Formula & Symmetry & Functional & Remark & Formation energy from the elements [eV atom⁻¹] & experiment \\
\hline
MgHg3Se4 & Pm & DFT-PBEsol & - & -0.4 & - \\
MgCdPb₂O₄ & I4mm, no. 107 & DFT (LDA) & doubtful: it includes the strain energy of another functional's geometry & -1.5 & - \\
carborundum & P3m1, no. 156 & PBE+D3 & doubtful: it includes the strain energy of another functional's geometry & -0.3 & SiC (phase not stated): formation enthalpy = -65.3 kJ/mol (298 K) \\
Pb₂Ge₂SSeTe₂ & Pm, no. 6 & rev-vdW-DF2 & - & -0.3 & - \\
Ca₃PBi & P6̄m2, no. 187 & DFT-PBE & - & -0.8 & - \\
Hg₂BiBr & R3̄m, no. 166 & PBEsol+D3(BJ) & doubtful: it includes the strain energy of another functional's geometry & -0.1 & - \\
TiMoAl4 & P2/c & MACE-MPA-0 (machine-learned potential) & - & -0.3 & - \\
HfZrTi₂S₈ & Cmm2, no. 35 & SevenNet-0+D3(BJ) (machine-learned potential) & - & -1.4 & - \\